DFT results

Compound & Symmetry & Case & Method & Result \\
\hline
orthorhombic tridymite (silicon(IV) oxide) & No. 20 & -0.75% uniaxial strain along [100] & WC & E$_{strain}$ 0.146 meV/atom; uniaxial stress (+ tensile, − compressive) -0.454 GPa \\
scandium lead niobium oxide ScPb$_{2}$NbO$_{6}$ & No. 25 & -3% biaxial strain in the (010) plane & SevenNet-l3i5 (machine-learned potential) & E$_{strain}$ 16.49 meV/atom; average in-plane stress (σ$_{xx}$ + σ$_{yy}$)/2 (tensile > 0) -6.581 GPa \\